DFT results

trigonal V2N (space group P-31m), Bi impurity, rich limits set by the pure elements or spontaneous vacancies, ignoring other compounds / optB86b-vdW on r2SCAN geometries (remark: the same calculation in r2SCAN missed its lab check; this route is in doubt) / equilibrium activation energy for diffusion by the V vacancy mechanism, relative to its most stable site (V-rich limit): 3.47 eV / activation energy for V-vacancy-mediated diffusion at equilibrium under N-rich conditions, referenced to the most stable site: 1.82 eV